Calculated properties

At the HSE06@PBE level, anti-Ruddlesden–Popper Ca4As2O (I4/mmm) (+1% uniaxial strain along [001]) shows a calculated electronic band gap of 2.15 eV.
According to PBE+SOC, rock-salt NaCl (Fm-3m) has a calculated electronic band gap of 5.01 eV. In experiments on it, the band gap is 8.97 eV.